| formula | symmetry | system | functional | result |
|---|---|---|---|---|
| Bi2OS2 | P4/nmm, #129 | +3% biaxial strain in the (110) plane, other dimensions held | r2SCAN+D3(BJ) | E(ε) − E(0) 18.89 meV atom⁻¹; average in-plane stress (σxx + σyy)/2 (tensile > 0) 4.222 GPa |
| SrMg2P2 | P-3m1 | +2.4% uniaxial strain along [0001], other dimensions held | PBEsol | E(ε) − E(0) 3.960 meV atom⁻¹; σ (uniaxial, tension positive) 2.345 GPa |
| Ga3Al2As3P2 | Cm, #8 | +2.25% shear strain between [001] and [010] | r2SCAN | E(ε) − E(0) 2.178 meV atom⁻¹; shear stress τ 1.423 GPa |
| HfSnO4 | I-4m2 | +1.6% biaxial strain in the (110) plane, other dimensions held | vdW-DF3-opt2 | E(ε) − E(0) 7.491 meV atom⁻¹; average in-plane stress (σxx + σyy)/2 (tensile > 0) 5.297 GPa |
| Rb2PdOSe | Imm2, #44 | +3.6% shear strain between [010] and [001] | r2SCAN | E(ε) − E(0) 0.595 meV atom⁻¹; shear stress τ 0.218 GPa |
| TlInZnSiTe4 | I222, #23 | +0.5% uniaxial strain along [100] | SevenNet-l3i5 (machine-learned potential) | E(ε) − E(0) 0.117 meV atom⁻¹; σ (uniaxial, tension positive) 0.236 GPa |
| 2H-YCuO2 | P63/mmc | -1.6% uniaxial strain along [0001] | PET-OMat-S (machine-learned potential) | E(ε) − E(0) 2.671 meV atom⁻¹; σ (uniaxial, tension positive) -3.373 GPa |
| In2Ga3As4Sb | R3m, #160 | +2% biaxial strain in the (0001) plane | GFN1-xTB (tight binding) | E(ε) − E(0) 5.803 meV atom⁻¹; average in-plane stress (σxx + σyy)/2 (tensile > 0) 1.728 GPa |
| half-Heusler ZrCoAs | - | +2.4% biaxial strain in the (001) plane | r2SCAN-L | E(ε) − E(0) 16.31 meV atom⁻¹; average in-plane stress (σxx + σyy)/2 (tensile > 0) 6.629 GPa |
| Hf2SnS3Se3 | P3m1, #156 | -3% biaxial strain in the (0001) plane | BEEF-vdW | E(ε) − E(0) 20.82 meV atom⁻¹; average in-plane stress (σxx + σyy)/2 (tensile > 0) -4.372 GPa |
| MgCd2SeSTe | Cm, #8 | +1% biaxial strain in the (001) plane | PBEsol | E(ε) − E(0) 0.976 meV atom⁻¹; average in-plane stress (σxx + σyy)/2 (tensile > 0) 0.547 GPa |
| Ga6Se5S | P3m1, #156 | +2.4% uniaxial strain along [1-100] | LDA | E(ε) − E(0) 3.493 meV atom⁻¹; σ (uniaxial, tension positive) 2.134 GPa |